Simulation summary

- tetragonal Ta4FeSi (P4/mcc): r²SCAN with spin-orbit coupling in second variation orbital magnetic moment of the most magnetic atom (r2SCAN) 0.035 μB
- triclinic ZnSO3·5H2O (P1): r²SCAN+rVV10 calculated density 2.40 g/cm^3, decomposition energy (negative if stable) 40 meV per atom, atomisation energy per atom 3.71 eV per atom
- tetragonal Sc4O5 (I4/m): DFT (r2SCAN) cell volume per atom 11.6 Å³ per atom
- monoclinic InGaS3 (Cc): G0W0@r²SCAN, before the exciton calculated E_g (G0W0, no excitonic correction) 2.76 eV
- tetragonal HgCo4Te4 (I4/mmm): r²SCAN+rVV10 net spin moment 0.00 μB per atom
- YFe (Cmcm): DFT (r2SCAN) net spin moment 0.00 μB per atom
- orthorhombic Sr2RhCu2 (Immm): DFT (r2SCAN) calculated density 6.10 g/cm^3, decomposition energy (negative if stable) 47 meV per atom, atomisation energy per atom 3.50 eV per atom, electronic density of states at the Fermi level N(E_F) 0.42 per eV per atom
- orthorhombic ScGeO2(BO3) (Pnnm): DFT (r2SCAN) cell volume per atom 11.7 Å³ per atom